hexagonal diamond Si (0001) surface, 15.9 Å film, hydrogen-capped by HSE -> ionization energy 4.88 eV